Computed values

- non-polar orthorhombic (Pbcn) HfO2 with Ba on 6.25% of the cation sites and Ta on 12.5% of the cation sites, stress-free, one quasi-random Hf26Ta4Ba2O64 cell: r²SCAN+rVV10 (remark: not checked against measurements) energy relative to the polar Pca21 phase -10.5 meV per formula unit